monoclinic ordered NiGe0.5Si0.5 [P2_1] by PBEsol -> shortest distance from Ni to its first shell of neighbours 2.335 Å, longest distance from Ni to its first shell of neighbours 2.945 Å
monoclinic Pt3Pd4NiSi8 [Pm] by LDA -> shortest distance from Ni to its first shell of neighbours 2.318 Å, longest distance from Ni to its first shell of neighbours 2.471 Å
monoclinic NaNiSe2 [C2/c] by PBEsol -> shortest distance from Ni to its first shell of neighbours 2.278 Å, longest distance from Ni to its first shell of neighbours 2.319 Å
monoclinic PtCo2NiB4 [Pm] by r2SCAN -> shortest distance from Ni to its first shell of neighbours 2.091 Å, longest distance from Ni to its first shell of neighbours 2.216 Å
monoclinic Mn2FeNi [P2/m] by PBE (remark: doubtful) -> shortest distance from Ni to its first shell of neighbours 2.506 Å, longest distance from Ni to its first shell of neighbours 2.527 Å
monoclinic PtPd2NiSi4 [Pm] by PBEsol -> shortest distance from Ni to its first shell of neighbours 2.340 Å, longest distance from Ni to its first shell of neighbours 2.469 Å
monoclinic RuNi3Ge3Si [Pm] by PBEsol -> shortest distance from Ni to its first shell of neighbours 2.273 Å, longest distance from Ni to its first shell of neighbours 2.870 Å
NiAl [C2/m] by r2SCAN -> shortest distance from Ni to its first shell of neighbours 2.429 Å, longest distance from Ni to its first shell of neighbours 2.739 Å